Relaxed structures from a DFT study of the etch step (*N)2(*NH)Si(OH) + H2O(g) → (*N)(*NH)Si(OH)2 + *NH (H2O breaking the Si-N back bond (to *N), with a neighbouring group of the surface as the proton's relay) on amorphous Si3N4 with 4.3 NH2 and 4.3 NH per nm²

They can include metastable forms, forms that only their symmetry keeps from distorting, and reference structures, such as a clean host or a free molecule. Many lattices were held, and may come from another functional. Learned potentials proposed many of the starting structures, and made any amorphous part.

A slab (29 H, 45 N, 2 O and 31 Si atoms), relaxed in r2SCAN+rVV10 with the first 39 atoms held:
107
Lattice="10.7284 0 0 0.5929 10.8538 0 0 0 25" pbc="T T F"
H 2.188 4.547 6
H 5.754 2.33 6.18
H 10.494 4.261 6.169
H 3.997 7.335 6.398
H 6.981 8.052 6.418
H 3.483 2.948 6.589
H 6.258 10.457 6.727
H 5.228 4.859 6.786
Si 1.007 4.577 6.898
H 1.956 8.568 7.009
H 10.335 1.802 7.179
N 3.734 6.919 7.282
Si 5.192 1.868 7.478
N 3.711 2.662 7.536
N 8.811 6.255 7.483
H 2.967 10.382 7.474
N 5.474 0.144 7.553
H 8.732 0.884 7.606
H 11.187 8.916 7.608
N 0.959 6.191 7.706
Si 7.428 7.49 7.714
N 8.138 0.096 7.828
Si 4.791 5.75 7.882
Si 2.231 7.385 7.867
N 10.335 8.554 8.019
N 1.193 3.546 8.275
Si 10.277 6.88 8.401
N 3.258 10.443 8.433
Si 10.619 2.415 8.501
N 6.178 6.616 8.522
Si 6.697 0.455 8.707
N 6.376 2.136 8.839
Si 2.889 3.427 8.774
Si 9.291 9.658 8.783
Si 8.696 4.95 8.914
N 7.897 8.588 8.904
N 9.094 3.269 8.985
N 3.942 4.813 9.137
N 2.371 7.853 9.543
Si 2.264 0.795 9.621
N 0.541 1.145 9.572
Si 3.49 9.259 9.629
Si 7.494 3.033 9.831
N 9.793 5.967 9.788
N 7.273 4.743 9.886
N 3.076 2.268 10.002
N 4.982 8.618 10.002
Si 6.64 8.912 10.043
Si 6.424 6.199 10.216
N 7.1 10.53 10.342
N 9.642 10.522 10.308
Si 3.923 5.092 10.829
N 3.429 10.554 10.805
Si 10.516 0.268 10.898
Si 1.967 7.064 11.098
N 7.055 7.578 11.098
N 5.014 6.283 11.246
N 2.293 5.34 11.263
Si 10.04 5.743 11.438
N 7.777 2.478 11.45
Si 8.421 10.323 11.507
Si 3.64 2.453 11.632
N 4.629 3.797 11.644
Si 4.696 7.94 11.623
N 0.974 9.684 11.597
N 10.52 4.111 11.818
N 0.386 7.048 11.759
N 3.031 7.99 12.141
N 4.734 1.267 12.202
N 10.451 1.349 12.286
Si 9.413 2.766 12.258
Si 4.379 10.705 12.258
Si 1.457 4.264 12.394
Si 10.649 8.579 12.409
N 8.983 8.867 12.352
Si 6.428 1.738 12.521
N 8.712 6.009 12.517
Si 7.939 7.528 12.542
N 2.201 2.692 12.581
H 4.992 4.059 12.555
N 5.251 9.272 12.589
Si 2.148 9.37 12.833
N 7.296 0.32 12.87
Si 1.259 1.393 13.232
N 2.94 10.835 13.309
H 9.002 5.719 13.445
H 5.817 9.154 13.42
H 7.64 0.079 13.792
O 6.235 2.714 13.828
N 8.974 3.062 13.948
N 1.59 5.004 13.936
N 0.862 8.822 13.863
H 8.634 4.014 14.05
H 1.44 5.998 14.03
N 7.147 7.675 14.061
H 7.122 2.912 14.179
H 9.839 2.995 14.499
H 6.616 6.924 14.477
H 0.941 8.2 14.654
N 0.744 1.818 14.831
H 1.355 4.488 14.771
H 7.544 8.291 14.755
H 8.535 1.535 15.072
H 0.079 1.159 15.235
H 1.522 1.903 15.477
O 8.52 0.72 15.616
H 7.904 0.916 16.327

A slab (29 H, 45 N, 2 O and 31 Si atoms), relaxed in r2SCAN+rVV10 with the first 39 atoms held:
107
Lattice="10.7284 0 0 0.5929 10.8538 0 0 0 25" pbc="T T F"
H 2.188 4.547 6
H 5.754 2.33 6.18
H 10.494 4.261 6.169
H 3.997 7.335 6.398
H 6.981 8.052 6.418
H 3.483 2.948 6.589
H 6.258 10.457 6.727
H 5.228 4.859 6.786
Si 1.007 4.577 6.898
H 1.956 8.568 7.009
H 10.335 1.802 7.179
N 3.734 6.919 7.282
Si 5.192 1.868 7.478
N 3.711 2.662 7.536
N 8.811 6.255 7.483
H 2.967 10.382 7.474
N 5.474 0.144 7.553
H 8.732 0.884 7.606
H 11.187 8.916 7.608
N 0.959 6.191 7.706
Si 7.428 7.49 7.714
N 8.138 0.096 7.828
Si 4.791 5.75 7.882
Si 2.231 7.385 7.867
N 10.335 8.554 8.019
N 1.193 3.546 8.275
Si 10.277 6.88 8.401
N 3.258 10.443 8.433
Si 10.619 2.415 8.501
N 6.178 6.616 8.522
Si 6.697 0.455 8.707
N 6.376 2.136 8.839
Si 2.889 3.427 8.774
Si 9.291 9.658 8.783
Si 8.696 4.95 8.914
N 7.897 8.588 8.904
N 9.094 3.269 8.985
N 3.942 4.813 9.137
N 2.371 7.853 9.543
Si 2.238 0.788 9.614
N 0.52 1.124 9.559
Si 3.477 9.255 9.626
N 9.807 5.947 9.791
Si 7.54 3.01 9.852
N 7.267 4.731 9.884
N 3.052 2.248 10.01
N 4.967 8.629 10.034
Si 6.638 8.908 10.047
Si 6.425 6.183 10.213
N 7.058 10.538 10.345
N 9.609 10.537 10.33
Si 3.926 5.074 10.831
N 3.347 10.533 10.816
Si 10.51 0.243 10.892
Si 1.942 7.062 11.091
N 7.05 7.568 11.082
N 2.299 5.348 11.273
N 5.014 6.265 11.254
N 8.062 2.494 11.374
Si 10.032 5.743 11.451
Si 8.35 10.441 11.518
Si 3.625 2.424 11.64
N 4.603 3.755 11.605
Si 4.669 7.911 11.63
N 0.921 9.653 11.613
N 11.085 7.059 11.744
N 10.576 4.151 11.924
Si 9.539 2.753 12.115
N 2.993 7.965 12.167
N 10.537 1.329 12.272
Si 4.234 10.617 12.287
N 4.539 1.181 12.362
H 5.163 3.933 12.432
Si 1.516 4.295 12.444
Si 10.561 8.572 12.393
N 8.902 8.915 12.366
N 8.696 6.021 12.509
Si 7.897 7.533 12.541
N 2.208 2.699 12.622
H 7.029 2.911 12.56
N 5.211 9.241 12.614
Si 2.055 9.304 12.868
N 7.265 0.335 13.002
Si 1.28 1.379 13.236
Si 5.912 1.334 13.375
O 6.419 2.882 13.407
H 8.881 5.633 13.425
N 2.849 10.754 13.373
H 5.559 9.079 13.55
H 8.03 10.512 13.738
N 9.046 2.807 13.927
N 0.755 8.769 13.883
H 8.537 1.923 14.044
N 1.713 5.065 13.969
H 1.677 6.074 13.998
N 7.075 7.583 14.054
H 8.384 3.535 14.183
H 6.61 6.772 14.433
H 9.899 2.773 14.517
H 0.82 8.073 14.613
H 1.361 4.649 14.818
H 7.349 8.234 14.773
O 5.504 0.815 14.891
N 0.786 1.84 14.857
H 4.567 0.877 15.094
H 0.389 1.052 15.366
H 1.575 2.175 15.403

A slab (29 H, 45 N, 2 O and 31 Si atoms), relaxed in r2SCAN+rVV10 with the first 39 atoms held:
107
Lattice="10.7284 0 0 0.5929 10.8538 0 0 0 25" pbc="T T F"
H 2.188 4.547 6
H 5.754 2.33 6.18
H 10.494 4.261 6.169
H 3.997 7.335 6.398
H 6.981 8.052 6.418
H 3.483 2.948 6.589
H 6.258 10.457 6.727
H 5.228 4.859 6.786
Si 1.007 4.577 6.898
H 1.956 8.568 7.009
H 10.335 1.802 7.179
N 3.734 6.919 7.282
Si 5.192 1.868 7.478
N 3.711 2.662 7.536
N 8.811 6.255 7.483
H 2.967 10.382 7.474
N 5.474 0.144 7.553
H 8.732 0.884 7.606
H 11.187 8.916 7.608
N 0.959 6.191 7.706
Si 7.428 7.49 7.714
N 8.138 0.096 7.828
Si 4.791 5.75 7.882
Si 2.231 7.385 7.867
N 10.335 8.554 8.019
N 1.193 3.546 8.275
Si 10.277 6.88 8.401
N 3.258 10.443 8.433
Si 10.619 2.415 8.501
N 6.178 6.616 8.522
Si 6.697 0.455 8.707
N 6.376 2.136 8.839
Si 2.889 3.427 8.774
Si 9.291 9.658 8.783
Si 8.696 4.95 8.914
N 7.897 8.588 8.904
N 9.094 3.269 8.985
N 3.942 4.813 9.137
N 2.371 7.853 9.543
Si 2.234 0.789 9.61
N 0.524 1.13 9.555
Si 3.474 9.257 9.629
Si 7.566 2.98 9.839
N 9.791 5.962 9.789
N 7.267 4.718 9.906
N 3.059 2.248 10.012
N 4.971 8.648 10.04
Si 6.645 8.923 10.051
Si 6.435 6.194 10.212
N 9.618 10.534 10.315
N 7.058 10.554 10.342
Si 3.922 5.07 10.846
N 3.335 10.537 10.815
Si 10.509 0.249 10.889
Si 1.942 7.053 11.103
N 7.036 7.584 11.09
N 5.009 6.269 11.228
N 8.056 2.363 11.311
N 2.303 5.322 11.307
H 5.541 3.579 11.407
Si 9.997 5.753 11.447
Si 8.355 10.517 11.512
Si 4.675 7.915 11.625
N 0.922 9.649 11.599
Si 3.599 2.42 11.655
N 4.593 3.773 11.733
N 11.081 7.045 11.755
N 10.515 4.145 11.879
Si 9.476 2.72 12.107
N 2.996 7.96 12.167
N 10.527 1.333 12.269
N 8.898 8.953 12.346
Si 4.213 10.619 12.285
N 4.535 1.18 12.35
Si 1.431 4.265 12.424
Si 10.549 8.582 12.383
N 8.674 6.057 12.511
N 2.192 2.714 12.623
Si 7.891 7.581 12.552
N 5.201 9.243 12.628
Si 2.044 9.302 12.864
N 7.262 0.366 13.017
Si 1.253 1.38 13.271
H 5.617 3.422 13.372
H 8.83 5.669 13.432
N 2.831 10.756 13.375
Si 5.848 1.215 13.456
H 5.377 9.11 13.615
H 8.126 10.579 13.757
O 6.113 2.778 13.916
N 8.964 2.958 13.904
N 0.744 8.771 13.871
H 7.931 2.935 13.979
N 1.367 4.908 14.044
H 1.031 5.867 14.071
N 7.171 7.595 14.11
H 9.328 3.826 14.291
H 6.546 6.867 14.423
H 9.411 2.215 14.458
H 2.267 4.894 14.514
H 0.797 8.1 14.623
H 7.031 8.455 14.619
O 5.422 0.377 14.824
N 0.737 1.788 14.875
H 1.048 2.692 15.214
H 4.65 0.722 15.283
H 0.889 1.073 15.574

A slab (29 H, 45 N, 2 O and 31 Si atoms), relaxed in r2SCAN+rVV10 with the first 39 atoms held:
107
Lattice="10.7284 0 0 0.5929 10.8538 0 0 0 25" pbc="T T F"
H 2.188 4.547 6
H 5.754 2.33 6.18
H 10.494 4.261 6.169
H 3.997 7.335 6.398
H 6.981 8.052 6.418
H 3.483 2.948 6.589
H 6.258 10.457 6.727
H 5.228 4.859 6.786
Si 1.007 4.577 6.898
H 1.956 8.568 7.009
H 10.335 1.802 7.179
N 3.734 6.919 7.282
Si 5.192 1.868 7.478
N 3.711 2.662 7.536
N 8.811 6.255 7.483
H 2.967 10.382 7.474
N 5.474 0.144 7.553
H 8.732 0.884 7.606
H 11.187 8.916 7.608
N 0.959 6.191 7.706
Si 7.428 7.49 7.714
N 8.138 0.096 7.828
Si 4.791 5.75 7.882
Si 2.231 7.385 7.867
N 10.335 8.554 8.019
N 1.193 3.546 8.275
Si 10.277 6.88 8.401
N 3.258 10.443 8.433
Si 10.619 2.415 8.501
N 6.178 6.616 8.522
Si 6.697 0.455 8.707
N 6.376 2.136 8.839
Si 2.889 3.427 8.774
Si 9.291 9.658 8.783
Si 8.696 4.95 8.914
N 7.897 8.588 8.904
N 9.094 3.269 8.985
N 3.942 4.813 9.137
N 2.371 7.853 9.543
Si 2.239 0.792 9.619
N 0.521 1.133 9.562
Si 3.468 9.258 9.633
Si 7.532 3.031 9.784
N 9.799 5.952 9.783
N 7.255 4.732 9.863
N 3.071 2.249 10.012
N 4.958 8.628 10.037
Si 6.626 8.908 10.039
Si 6.423 6.193 10.214
N 7.05 10.538 10.338
N 9.605 10.559 10.324
Si 3.944 5.051 10.84
N 3.346 10.54 10.82
Si 10.507 0.26 10.909
Si 1.951 7.042 11.098
N 7.037 7.579 11.079
N 8.086 2.533 11.335
N 2.32 5.324 11.292
N 5.016 6.257 11.257
Si 10.018 5.74 11.443
Si 8.346 10.402 11.505
N 4.652 3.73 11.61
Si 4.668 7.908 11.632
N 0.912 9.652 11.607
Si 3.638 2.412 11.657
N 11.088 7.04 11.741
N 10.566 4.152 11.867
H 7.329 2.568 12.012
N 2.991 7.96 12.164
N 10.534 1.344 12.286
Si 9.551 2.78 12.258
N 8.904 8.898 12.336
Si 4.214 10.611 12.305
N 4.541 1.167 12.395
Si 1.479 4.259 12.423
Si 10.561 8.559 12.384
H 5.188 3.918 12.451
N 8.673 6.016 12.476
Si 7.887 7.53 12.545
N 2.213 2.695 12.616
N 5.205 9.235 12.622
N 7.276 0.361 12.942
Si 2.04 9.296 12.87
Si 1.273 1.377 13.299
H 8.668 5.469 13.325
N 2.831 10.738 13.384
Si 5.873 1.191 13.473
H 5.444 9.098 13.595
H 8.355 10.793 13.729
O 6.215 2.752 13.824
N 8.95 3.027 13.903
N 0.742 8.75 13.87
H 7.19 2.945 13.974
N 1.411 4.892 14.042
H 1.063 5.844 14.095
N 7.148 7.567 14.085
H 9.433 3.798 14.358
H 9.198 2.216 14.47
H 2.294 4.855 14.54
H 6.613 6.808 14.476
H 0.8 8.079 14.623
H 7.107 8.405 14.643
O 5.475 0.346 14.839
N 0.824 1.738 14.917
H 0.916 2.701 15.217
H 4.736 0.704 15.34
H 1.143 1.097 15.629

A slab (29 H, 45 N, 2 O and 31 Si atoms), relaxed in r2SCAN+rVV10 with the first 39 atoms held:
107
Lattice="10.7284 0 0 0.5929 10.8538 0 0 0 25" pbc="T T F"
H 2.188 4.547 6
H 5.754 2.33 6.18
H 10.494 4.261 6.169
H 3.997 7.335 6.398
H 6.981 8.052 6.418
H 3.483 2.948 6.589
H 6.258 10.457 6.727
H 5.228 4.859 6.786
Si 1.007 4.577 6.898
H 1.956 8.568 7.009
H 10.335 1.802 7.179
N 3.734 6.919 7.282
Si 5.192 1.868 7.478
N 3.711 2.662 7.536
N 8.811 6.255 7.483
H 2.967 10.382 7.474
N 5.474 0.144 7.553
H 8.732 0.884 7.606
H 11.187 8.916 7.608
N 0.959 6.191 7.706
Si 7.428 7.49 7.714
N 8.138 0.096 7.828
Si 4.791 5.75 7.882
Si 2.231 7.385 7.867
N 10.335 8.554 8.019
N 1.193 3.546 8.275
Si 10.277 6.88 8.401
N 3.258 10.443 8.433
Si 10.619 2.415 8.501
N 6.178 6.616 8.522
Si 6.697 0.455 8.707
N 6.376 2.136 8.839
Si 2.889 3.427 8.774
Si 9.291 9.658 8.783
Si 8.696 4.95 8.914
N 7.897 8.588 8.904
N 9.094 3.269 8.985
N 3.942 4.813 9.137
N 2.371 7.853 9.543
Si 2.264 0.796 9.618
N 0.54 1.14 9.564
Si 3.483 9.263 9.627
Si 7.498 3.028 9.827
N 9.801 5.963 9.79
N 7.276 4.741 9.896
N 3.08 2.264 10
N 4.981 8.636 9.982
Si 6.638 8.924 10.034
Si 6.419 6.2 10.214
N 7.102 10.534 10.341
N 9.643 10.519 10.314
Si 3.915 5.093 10.824
N 3.42 10.556 10.808
Si 10.524 0.263 10.894
Si 1.961 7.07 11.102
N 7.006 7.602 11.112
N 5 6.288 11.221
N 2.288 5.345 11.274
N 7.794 2.432 11.427
Si 10.026 5.75 11.455
Si 8.423 10.342 11.513
Si 3.65 2.455 11.629
N 4.63 3.803 11.631
Si 4.725 7.949 11.596
N 0.962 9.675 11.601
N 10.506 4.114 11.838
N 11.108 7.052 11.767
N 3.041 7.994 12.143
N 4.738 1.269 12.222
N 10.475 1.349 12.269
Si 9.422 2.757 12.261
Si 4.374 10.709 12.262
Si 1.45 4.256 12.388
Si 10.631 8.576 12.424
N 8.953 8.861 12.368
Si 6.436 1.77 12.513
H 4.997 4.062 12.544
N 8.728 6.047 12.527
N 2.212 2.699 12.572
Si 7.892 7.521 12.563
N 5.253 9.282 12.587
Si 2.14 9.378 12.832
N 7.373 0.394 12.903
Si 1.264 1.403 13.228
H 8.502 5.324 13.199
N 2.937 10.84 13.309
H 5.782 9.127 13.442
O 6.235 2.835 13.74
H 7.797 10.66 13.709
H 3.688 7.023 13.813
N 8.933 3.149 13.896
H 7.066 3.318 13.928
N 0.861 8.82 13.87
N 1.573 4.956 13.972
N 6.988 7.644 14.026
H 1.112 5.849 14.101
H 6.187 7.035 14.194
H 8.646 2.321 14.414
H 9.72 3.538 14.409
H 3.518 5.687 14.468
O 4.128 6.446 14.462
H 0.965 8.184 14.648
H 1.315 4.32 14.72
N 0.786 1.853 14.829
H 7.542 7.701 14.872
H 10.76 1.285 15.202
H 1.56 1.789 15.483

A slab (29 H, 45 N, 2 O and 31 Si atoms), relaxed in r2SCAN+rVV10 with the first 39 atoms held:
107
Lattice="10.7284 0 0 0.5929 10.8538 0 0 0 25" pbc="T T F"
H 2.188 4.547 6
H 5.754 2.33 6.18
H 10.494 4.261 6.169
H 3.997 7.335 6.398
H 6.981 8.052 6.418
H 3.483 2.948 6.589
H 6.258 10.457 6.727
H 5.228 4.859 6.786
Si 1.007 4.577 6.898
H 1.956 8.568 7.009
H 10.335 1.802 7.179
N 3.734 6.919 7.282
Si 5.192 1.868 7.478
N 3.711 2.662 7.536
N 8.811 6.255 7.483
H 2.967 10.382 7.474
N 5.474 0.144 7.553
H 8.732 0.884 7.606
H 11.187 8.916 7.608
N 0.959 6.191 7.706
Si 7.428 7.49 7.714
N 8.138 0.096 7.828
Si 4.791 5.75 7.882
Si 2.231 7.385 7.867
N 10.335 8.554 8.019
N 1.193 3.546 8.275
Si 10.277 6.88 8.401
N 3.258 10.443 8.433
Si 10.619 2.415 8.501
N 6.178 6.616 8.522
Si 6.697 0.455 8.707
N 6.376 2.136 8.839
Si 2.889 3.427 8.774
Si 9.291 9.658 8.783
Si 8.696 4.95 8.914
N 7.897 8.588 8.904
N 9.094 3.269 8.985
N 3.942 4.813 9.137
N 2.371 7.853 9.543
Si 2.265 0.796 9.619
N 0.543 1.144 9.564
Si 3.481 9.262 9.625
Si 7.498 3.028 9.827
N 9.8 5.954 9.786
N 7.274 4.741 9.893
N 3.086 2.262 9.995
N 4.98 8.634 9.975
Si 6.636 8.93 10.028
Si 6.42 6.199 10.216
N 7.102 10.538 10.34
N 9.644 10.528 10.309
Si 3.919 5.086 10.828
N 3.422 10.554 10.809
Si 10.522 0.275 10.892
Si 1.965 7.067 11.099
N 6.987 7.615 11.121
N 5.003 6.282 11.232
N 2.303 5.347 11.306
N 7.79 2.433 11.427
Si 10.033 5.754 11.455
Si 8.426 10.35 11.508
Si 3.646 2.452 11.627
N 4.638 3.792 11.624
Si 4.744 7.951 11.59
N 0.966 9.693 11.601
N 11.101 7.073 11.707
N 10.504 4.118 11.856
N 3.05 7.989 12.144
N 4.733 1.267 12.228
N 10.467 1.353 12.271
Si 9.417 2.763 12.266
Si 4.368 10.709 12.268
Si 1.441 4.268 12.416
Si 10.64 8.575 12.4
N 8.962 8.871 12.351
Si 6.431 1.77 12.513
H 5.012 4.041 12.537
N 8.717 6.051 12.507
N 2.208 2.695 12.561
Si 7.906 7.535 12.552
N 5.245 9.283 12.596
Si 2.134 9.373 12.829
N 7.368 0.394 12.901
Si 1.262 1.408 13.224
H 8.551 5.363 13.23
N 2.929 10.835 13.315
H 5.844 9.158 13.407
O 6.236 2.837 13.741
H 3.605 7.117 13.747
H 7.806 10.661 13.71
N 8.917 3.146 13.902
H 7.078 3.306 13.926
N 0.87 8.764 13.858
N 1.41 5.03 13.965
N 7.025 7.682 14.033
H 2.287 5.465 14.243
H 6.213 7.088 14.193
H 8.659 2.309 14.421
H 9.689 3.561 14.415
O 4.029 6.675 14.52
H 0.993 7.976 14.484
H 1.145 4.383 14.703
N 0.776 1.867 14.82
H 7.608 7.678 14.862
H 10.788 1.267 15.214
H 3.919 7.301 15.244
H 1.559 1.871 15.466

A slab (29 H, 45 N, 2 O and 31 Si atoms), relaxed in r2SCAN+rVV10 with the first 39 atoms held:
107
Lattice="10.7284 0 0 0.5929 10.8538 0 0 0 25" pbc="T T F"
H 2.188 4.547 6
H 5.754 2.33 6.18
H 10.494 4.261 6.169
H 3.997 7.335 6.398
H 6.981 8.052 6.418
H 3.483 2.948 6.589
H 6.258 10.457 6.727
H 5.228 4.859 6.786
Si 1.007 4.577 6.898
H 1.956 8.568 7.009
H 10.335 1.802 7.179
N 3.734 6.919 7.282
Si 5.192 1.868 7.478
N 3.711 2.662 7.536
N 8.811 6.255 7.483
H 2.967 10.382 7.474
N 5.474 0.144 7.553
H 8.732 0.884 7.606
H 11.187 8.916 7.608
N 0.959 6.191 7.706
Si 7.428 7.49 7.714
N 8.138 0.096 7.828
Si 4.791 5.75 7.882
Si 2.231 7.385 7.867
N 10.335 8.554 8.019
N 1.193 3.546 8.275
Si 10.277 6.88 8.401
N 3.258 10.443 8.433
Si 10.619 2.415 8.501
N 6.178 6.616 8.522
Si 6.697 0.455 8.707
N 6.376 2.136 8.839
Si 2.889 3.427 8.774
Si 9.291 9.658 8.783
Si 8.696 4.95 8.914
N 7.897 8.588 8.904
N 9.094 3.269 8.985
N 3.942 4.813 9.137
N 2.371 7.853 9.543
Si 2.258 0.796 9.614
N 0.537 1.138 9.563
Si 3.484 9.26 9.629
Si 7.499 3.029 9.823
N 9.805 5.958 9.789
N 7.272 4.739 9.887
N 3.073 2.264 9.997
N 4.98 8.632 10.005
Si 6.641 8.914 10.042
Si 6.426 6.2 10.217
N 7.102 10.53 10.342
N 9.644 10.514 10.319
Si 3.914 5.102 10.825
N 3.412 10.558 10.807
Si 10.523 0.262 10.898
Si 1.954 7.072 11.104
N 7.048 7.586 11.094
N 5.011 6.288 11.245
N 2.283 5.348 11.263
N 7.793 2.439 11.427
Si 10.027 5.744 11.454
Si 8.421 10.34 11.516
Si 3.644 2.458 11.619
N 4.626 3.804 11.625
Si 4.697 7.945 11.619
N 0.966 9.681 11.614
N 11.099 7.058 11.766
N 10.513 4.114 11.853
N 3.03 7.993 12.146
N 4.74 1.273 12.195
Si 4.386 10.707 12.241
N 10.476 1.349 12.271
Si 9.425 2.761 12.267
Si 1.462 4.269 12.404
Si 10.631 8.582 12.432
N 8.951 8.869 12.387
Si 6.437 1.766 12.493
H 4.989 4.055 12.54
N 8.7 6.014 12.5
N 2.214 2.698 12.575
Si 7.91 7.512 12.554
N 5.271 9.282 12.578
Si 2.147 9.369 12.841
N 7.372 0.4 12.901
Si 1.266 1.406 13.226
H 8.609 5.369 13.275
N 2.957 10.836 13.319
H 5.67 9.129 13.498
H 7.736 10.673 13.699
O 6.222 2.805 13.754
N 8.922 3.113 13.911
N 0.86 8.826 13.88
H 7.073 3.248 13.971
N 1.613 4.994 13.951
N 7.039 7.614 14.04
H 1.369 5.967 14.062
H 8.685 2.252 14.402
H 9.705 3.509 14.427
H 6.513 6.815 14.366
H 0.947 8.189 14.659
N 0.791 1.849 14.828
H 1.391 4.445 14.769
H 7.496 8.069 14.818
H 3.849 0.347 14.908
H 5.003 1.354 14.951
H 0.075 1.25 15.225
O 4.729 0.49 15.291
H 1.571 1.863 15.477

A slab (29 H, 45 N, 2 O and 31 Si atoms), relaxed in r2SCAN+rVV10 with the first 39 atoms held:
107
Lattice="10.7284 0 0 0.5929 10.8538 0 0 0 25" pbc="T T F"
H 2.188 4.547 6
H 5.754 2.33 6.18
H 10.494 4.261 6.169
H 3.997 7.335 6.398
H 6.981 8.052 6.418
H 3.483 2.948 6.589
H 6.258 10.457 6.727
H 5.228 4.859 6.786
Si 1.007 4.577 6.898
H 1.956 8.568 7.009
H 10.335 1.802 7.179
N 3.734 6.919 7.282
Si 5.192 1.868 7.478
N 3.711 2.662 7.536
N 8.811 6.255 7.483
H 2.967 10.382 7.474
N 5.474 0.144 7.553
H 8.732 0.884 7.606
H 11.187 8.916 7.608
N 0.959 6.191 7.706
Si 7.428 7.49 7.714
N 8.138 0.096 7.828
Si 4.791 5.75 7.882
Si 2.231 7.385 7.867
N 10.335 8.554 8.019
N 1.193 3.546 8.275
Si 10.277 6.88 8.401
N 3.258 10.443 8.433
Si 10.619 2.415 8.501
N 6.178 6.616 8.522
Si 6.697 0.455 8.707
N 6.376 2.136 8.839
Si 2.889 3.427 8.774
Si 9.291 9.658 8.783
Si 8.696 4.95 8.914
N 7.897 8.588 8.904
N 9.094 3.269 8.985
N 3.942 4.813 9.137
N 2.371 7.853 9.543
Si 2.26 0.794 9.62
N 0.541 1.148 9.571
Si 3.484 9.259 9.628
Si 7.494 3.031 9.834
N 9.802 5.952 9.781
N 7.271 4.74 9.887
N 3.084 2.26 9.994
N 4.978 8.624 10.002
Si 6.636 8.914 10.039
Si 6.43 6.202 10.219
N 7.096 10.53 10.339
N 9.641 10.54 10.312
Si 3.929 5.092 10.823
N 3.419 10.553 10.809
Si 10.514 0.296 10.91
Si 1.967 7.067 11.097
N 7.035 7.593 11.103
N 2.314 5.349 11.292
N 5.016 6.281 11.252
Si 10.039 5.744 11.447
N 7.761 2.461 11.461
Si 8.421 10.334 11.499
Si 3.645 2.448 11.62
N 4.649 3.784 11.608
Si 4.702 7.944 11.618
N 0.956 9.71 11.619
N 11.102 7.074 11.696
N 10.539 4.111 11.822
N 3.029 7.993 12.147
N 4.725 1.258 12.231
N 10.456 1.374 12.29
Si 9.412 2.803 12.314
Si 4.355 10.697 12.27
Si 1.454 4.272 12.399
Si 10.635 8.57 12.382
N 8.961 8.869 12.353
Si 6.437 1.748 12.491
H 5.072 4.058 12.487
N 8.72 6.016 12.496
Si 7.931 7.506 12.546
N 2.224 2.7 12.572
N 5.255 9.277 12.595
Si 2.13 9.367 12.84
N 7.357 0.373 12.9
Si 1.257 1.424 13.246
H 8.658 5.331 13.252
N 2.922 10.834 13.324
H 5.726 9.093 13.476
H 7.686 10.605 13.656
O 6.236 2.773 13.788
N 8.947 3.297 13.886
N 1.462 5.085 13.922
N 0.845 8.758 13.866
H 2.252 5.692 14.098
N 7.089 7.675 14.053
H 5.43 2.56 14.27
H 8.076 2.992 14.298
H 8.913 0.31 14.395
H 6.591 6.862 14.399
H 0.976 7.955 14.471
H 9.709 3.253 14.556
H 1.26 4.516 14.735
N 0.762 1.908 14.819
H 7.668 8.042 14.8
H 10.489 10.08 14.836
H 10.743 1.32 15.202
O 9.897 10.777 15.194
H 1.521 1.945 15.49

A slab (29 H, 45 N, 2 O and 31 Si atoms), relaxed in r2SCAN+rVV10 with the first 39 atoms held:
107
Lattice="10.7284 0 0 0.5929 10.8538 0 0 0 25" pbc="T T F"
H 2.188 4.547 6
H 5.754 2.33 6.18
H 10.494 4.261 6.169
H 3.997 7.335 6.398
H 6.981 8.052 6.418
H 3.483 2.948 6.589
H 6.258 10.457 6.727
H 5.228 4.859 6.786
Si 1.007 4.577 6.898
H 1.956 8.568 7.009
H 10.335 1.802 7.179
N 3.734 6.919 7.282
Si 5.192 1.868 7.478
N 3.711 2.662 7.536
N 8.811 6.255 7.483
H 2.967 10.382 7.474
N 5.474 0.144 7.553
H 8.732 0.884 7.606
H 11.187 8.916 7.608
N 0.959 6.191 7.706
Si 7.428 7.49 7.714
N 8.138 0.096 7.828
Si 4.791 5.75 7.882
Si 2.231 7.385 7.867
N 10.335 8.554 8.019
N 1.193 3.546 8.275
Si 10.277 6.88 8.401
N 3.258 10.443 8.433
Si 10.619 2.415 8.501
N 6.178 6.616 8.522
Si 6.697 0.455 8.707
N 6.376 2.136 8.839
Si 2.889 3.427 8.774
Si 9.291 9.658 8.783
Si 8.696 4.95 8.914
N 7.897 8.588 8.904
N 9.094 3.269 8.985
N 3.942 4.813 9.137
N 2.371 7.853 9.543
Si 2.239 0.793 9.617
N 0.521 1.135 9.564
Si 3.464 9.259 9.637
Si 7.532 3.03 9.785
N 9.803 5.949 9.781
N 7.262 4.737 9.88
N 3.075 2.247 10.009
N 4.956 8.636 10.044
Si 6.624 8.91 10.036
Si 6.414 6.196 10.211
N 7.052 10.538 10.336
N 9.609 10.56 10.322
Si 3.94 5.046 10.84
N 3.341 10.542 10.821
Si 10.51 0.259 10.911
Si 1.952 7.039 11.098
N 7.014 7.584 11.087
N 5.009 6.252 11.248
N 8.088 2.528 11.334
N 2.317 5.32 11.291
Si 10.022 5.741 11.446
Si 8.351 10.396 11.5
N 4.653 3.726 11.61
Si 4.675 7.903 11.638
N 0.914 9.651 11.607
Si 3.64 2.408 11.654
N 11.088 7.04 11.735
N 10.563 4.141 11.84
H 7.332 2.535 12.013
N 2.992 7.956 12.164
N 10.536 1.338 12.293
Si 9.557 2.772 12.255
N 8.908 8.883 12.314
Si 4.212 10.607 12.304
N 4.542 1.161 12.39
Si 1.472 4.251 12.415
Si 10.565 8.555 12.381
H 5.168 3.922 12.463
N 8.73 6.049 12.538
Si 7.877 7.532 12.547
N 2.212 2.689 12.607
N 5.202 9.228 12.643
N 7.278 0.343 12.941
Si 2.041 9.291 12.871
H 8.275 5.256 12.972
Si 1.28 1.374 13.303
N 2.833 10.732 13.387
Si 5.874 1.175 13.469
H 5.278 9.049 13.638
H 8.324 10.742 13.729
O 6.217 2.735 13.82
N 8.953 3.058 13.892
N 0.741 8.744 13.87
H 7.19 2.924 13.977
N 1.384 4.872 14.036
N 7.011 7.529 14.038
H 0.967 5.796 14.098
H 9.393 3.879 14.3
H 9.237 2.285 14.493
H 2.271 4.895 14.528
H 6.943 8.406 14.538
H 0.805 8.061 14.612
H 7.263 6.798 14.689
O 5.477 0.333 14.837
N 0.842 1.751 14.918
H 0.935 2.718 15.205
H 4.76 0.709 15.355
H 1.144 1.111 15.637
